Computed values

Calculations on V3S4 (C2/m) with r²SCAN yield a shear modulus of elasticity of 64 GPa and an elastic modulus of 154 GPa.